DFT results

DFT-r2SCAN predicts that YMgCu$_4$ (F-43m, cubic) has a calculated density of 6.62 g/cm3, an E$_{hull}$ (compound itself excluded from the hull) of -33 meV/atom, a cohesive energy per atom of 3.79 eV/atom and a density of states at the Fermi energy of 0.39 per eV per atom. DFT-r2SCAN predicts that the post-perovskite CaIrO$_3$(130) surface (remark: on (130), with the saddle 0.40 eV below the gas) has a dissociative adsorption barrier of gas-phase H$_2$ (r2SCAN) of 0 eV. DFT-r2SCAN gives CsLi$_4$BaSrLaAl$_{12}$N$_{16}$ (I-4, tetragonal) a calculated density of 4.11 g/cm3, an E$_{hull}$ (compound itself excluded from the hull) of 55 meV/atom and a cohesive energy per atom of 5.04 eV/atom. DFT-r2SCAN gives the HfTa$_3$Co$_2$(010) surface (Fmm2, orthorhombic) (non-spin-polarized) a γ$_{surf}$ of 2.72 J m⁻². DFT-r2SCAN gives MgFe12Sn12 (P6/mmm) a mean atomic volume of 17.8 A^3/atom. DFT-r2SCAN gives BeGeAsP (Cc, monoclinic) a shear modulus of elasticity of 64 GPa and an E of 154 GPa. DFT-r2SCAN predicts that Ba$_4$Y$_2$Cu$_5$FeO$_{14}$ (Cmmm, orthorhombic) has a net spin moment of 0.00 Bohr magnetons per atom. DFT-HSE06 predicts that MnGa3O6 (P-1) has a theoretical minimum vertical gap between the valence and conduction bands of 3.44 eV, a calculated density of 5.51 g/cm3 and an E$_{hull}$ (compound itself excluded from the hull) of 12 meV/atom.